compound  case  theory  remark  trap energy ET − EV for the -1/-2 transition, with respect to the a-InGaZn4O7 valence band [eV]
interstitial O near the a-Al2O3/a-InGaZn4O7 interface  depth of 0.1 Å in amorphous Al2O3 from interface 1, 2 O neighbor(s) in charge state +2, 2 Al and 3 Zn neighbor(s) in charge state -2  TASK  one site in one model; a metastable level in HSE06; the glass itself may hold the carrier; includes a wider rearrangement of the stack; the defect moves or rebonds away from this site; not converged with the cell's size; the same calculation in HSE06 missed its lab check  0.53